Ca2P (space group R-3m) / LDA (remark: doubtful: it includes the strain energy of another functional's geometry) / ΔHf: -0.88 eV atom⁻¹
ZrSiO4 (space group I-4m2), (100) surface, 9.3 Å film / HSE06@PBE / electron affinity (EA): 2.22 eV
WGeSi (space group Cmcm), (010) surface, 4.0 Å thick / PW91 (remark: doubtful: it includes the strain energy of another functional's geometry) / specific surface energy: 1.48 J/m²
AuAsP2Se7 (space group C2), 2D sheet, number of layers: 2 / LDA (remark: doubtful) / electron affinity (EA): 4.61 eV
Tl2Ga2TeSe3 (space group Fmm2) / GGA-PBEsol / ΔHf: -0.47 eV atom⁻¹
HfSn2GeO8 (space group Immm) / vdW-DF-cx / calculated E_gap: 0.97 eV
CaSrF4 (space group R-3m), (11-20) surface, 7.9 Å film / PBE+D3(BJ) / E_vac − E_VBM: 6.25 eV
WMoTe4 (space group Cm), sheet, 2 layers / r²SCAN (remark: doubtful) / electron affinity (EA): 3.84 eV
Pb4TeSe3 (space group Pm-3m), neutral H interstitial, 32-atom cell / GGA-PBEsol / calculated energy of the lowest unoccupied state relative to the highest occupied state: 0.000 eV
InAlSe3 (space group R32) / GGA-PBE / V/N: 23.8 Å3/atom
zinc-blende ZnS, neutral sulfur interstitial (S_i), 32 atoms per supercell / GGA-PBEsol / largest displacement of a host atom: 1.046 Å
BPS4 (space group I222), germanium incorporated on the phosphorus sublattice (Ge_P), +2.4% equibiaxial strain parallel to (001), Ge doping level 16.7% / rev-vdW-DF2 / unit cell dimension a: 5.394 Å / length of lattice vector b: 5.733 Å / lattice parameter c: 8.483 Å / average nearest-neighbor distance at the 4-coordinate dopant site: 2.228 Å / lattice volume change on a per-atom basis: 0.207 %
NiFe, (110) surface slab, around 9 Å thick, {100} surface in the parent cubic setting, substitutional Cu on the outermost Fe sites / GGA-PBEsol / calculated E_gap: 0.00 eV
pyrite-type RhTe2, iodine incorporated on the tellurium sublattice (I_Te), substituted fraction x = 1/16 / GGA-PBEsol / electronic density of states near the Fermi level (within about 0.4 eV): 0.616 states/eV per atom
MoPI (space group P6_3mc), 2D sheet, number of layers: 3 / LDA / electronic density of states near the Fermi level (within about 0.2 eV): 0.394 states/eV per atom
AlN, (001) surface slab, t ≈ 10 Å, outermost Al atoms replaced with Sc / revPBE / E_vac − E_VBM: 2.28 eV